Computed values

MoOI2* → MoI2* + O* on Mo(111) | harmonic transition-state theory on RPBE//rev-vdW-DF2 (remark: a bond is so stretched that an adsorbate may be little more than its pieces) | log10 kf(200 °C) in s⁻¹ 6.5 | log10 kf(300 °C) in s⁻¹ 7.6 | log10 kf(400 °C) in s⁻¹ 8.4